Calculated properties

We ran r²SCAN on a single interstitial Zr atom in a-Hf41Si11N48 (inserted into the largest voids, then relaxed, average over sites) (remark: a learned potential made the glass) and found that its electrons lost by Zr at the lowest-barrier hop's transition state (Bader analysis) is 1.64 e, its V_Bader(Zr) at the lowest-barrier saddle point is 14.8 Å3, its magnetic moment of Zr at the saddle point of the lowest-barrier hop is 0 μ_B and its minimum Zr–neighbour separation at the saddle point of the most facile hop is 2.12 Å.
We ran r2SCAN+rVV10 on single Zr atom on freestanding 1T-ZrS2 monolayer with two S vacancies at nearest sites on opposite faces (as adsorbed) and found that its Bader charge of Zr is 1.24 e, its Hirshfeld magnetic moment of Zr is 0.08 μ_B, its net spin moment is 2 μ_B, its nearest-neighbour Zr–S distance is 2.42 Å and its shortest Zr-Zr distance is 3.04 Å.
We ran r²SCAN on a substitutional hafnium impurity at the aluminum site adjacent to a substitutional zirconium impurity at the aluminum site in alpha-Al2O3 (charge -2, atom: Zr with 6 O at 2.13 to 2.26 Å, 1 Hf at 2.52 Å and 1 Al at 2.70 Å, part of the defect) and found that its QTAIM atomic charge of Zr in the ground state is 1.55 e.
When a substitutional nitrogen impurity at the oxygen site adjacent to a substitutional titanium impurity at the zirconium site in monoclinic ZrO2 (space group P21/c, no. 14) (charge -1, on the O site with 4 Zr at 2.15 to 2.27 Å, atom: Zr with 6 O at 2.06 to 2.28 Å and 1 N at 2.17 Å, 2.2 Å from the defect) is calculated with r²SCAN, the QTAIM atomic charge of Zr in the ground state is 2.60 e and the Zr Bader charge variation ΔQ with respect to the perfect lattice is -0.06 e.
When Sc on Al's site next to Zr on Al's site in wurtzite AlN (space group P63mc) (charge +1, atom: Zr with 4 N at 2.03 to 2.06 Å, part of the defect) is calculated with r²SCAN, the QTAIM atomic charge of Zr in the ground state is 2.25 e.
We ran r2SCAN on r2SCAN+rVV10 geometries on a Zr atom (in C6H18N3Zr; bonded to 3 N, and to F of the surface) of reacted Zr(NMe2)4 (split into C6H18FN3Zr (with F from the slab, with no bond to the surface) and C2H6N (on Si)) on (0001)-oriented β-Si3N4 with 6.0 F per nm² and 6.0 NH per nm² (adsorbate coverage of 0.67 per nm²) (remark: other products may be lower) and found that its Q_Bader of Zr (ground state) is 2.39 e, its QTAIM charge of Zr in the presence of the core hole, including the hole's charge is 2.33 e and its increase in the adsorbate's Bader electron population with the core hole (an overestimate of the charge transfer) is 0.15.
We ran r2SCAN on r2SCAN+rVV10 geometries on a Zr atom (in Cl3Zr; bonded to 3 Cl, and to 3 O of the surface) of the adsorbed product of the step O-H* + ZrCl4 → O-ZrCl3* + HCl on hydroxylated wurtzite ZnO(10-10), with 3.0 terminal OH, 3.0 bridging OH and 3.0 H2O per nm² (coverage 0.75 per nm²) (remark: the product may have lower forms) and found that its Q_Bader of Zr (ground state) is 2.56 e.
When a substitutional zinc impurity at the gallium site adjacent to a substitutional zirconium impurity at the gallium site in β-Ga2O3 (charge 0, on the Ga site with 6 O at 1.94 to 2.07 Å, atom: Zr with 6 O at 1.97 to 2.23 Å, part of the defect) is calculated with r²SCAN, the QTAIM atomic charge of Zr in the ground state is 2.67 e.